Simulation summary

crystal & space group & method & remark & mixing enthalpy with respect to Fm-3m Li2CdPd and Fm-3m Li2CdSn [meV atom⁻¹] \\
\hline
PdSn3Cd4Li8 & Pm-3m, no. 221 & LAK & doubtful: it includes the strain energy of another functional's geometry & 13.24 \\